DFT results

| formula | symmetry | functional | elastic Debye temperature [K] |
|---|---|---|---|
| CdPb4S5 | Immm | DFT-LDA | 236.2 |
| tetragonal Ta₂AuZn intermetallic | P4/mmm | HSE06 hybrid DFT | 293.5 |